Computed values

* Mg-Pd-Zn compound MgPd6Zn5 (Cmmm), (0 1 0) slab, 6.1 Å thick: PET-OMAD-S (machine-learned potential) surface energy 1.45 J m-2
* Rh4Cu (R-3m): HSE theoretical band gap 0.00 eV
* Sc4GeS2 (P2_1/m), Pb at the Ge position (Pb(Ge)), sublattice concentration 1/4: MACE-MPA-0 (machine-learned potential) substitution energy E_sub 0.98 eV
* SrCaGa2, (010) film, about 8 Å thick (on the ordered crystal's own axes), with Cd for the outermost Ca: GGA-PBEsol mean nearest-neighbor separation 2.833 angstrom, z_max − z_min of the atomic positions 5.433 angstrom, distance from a substituent to the closest unsubstituted atom of the slab 2.930 angstrom